rev-vdW-DF2 run on C, ultrathin sheet, bilayer, 0° twist, C at the hollow site finished: bilayer E_bind per unit area = 0.337 J/m²
PBE+D3(BJ) run on InGaSeTe, ultrathin sheet, bilayer, 180° twist, Te above a hollow site (remark: doubtful) finished: electron affinity (EA) = 4.61 eV